GaGe2Sb in R3m | r2SCAN | formation energy: -0.1 eV per atom
orthorhombic strontium metatantalate in No. 60 | HSE06 | formation energy: -3.1 eV per atom
wurtzite cadmium(II) selenide | r²SCAN+rVV10 | formation energy: -0.7 eV per atom [experiment: formation enthalpy = -136 kJ/mol (hexagonal)]
orthorhombic silver aluminium telluride in No. 72 | r²SCAN+rVV10 | formation energy: -0.4 eV per atom